Within rVV10, B3 Ga1 N2 Sb2 (#25) is found to have an average volume per atom of 16 Å3/atom.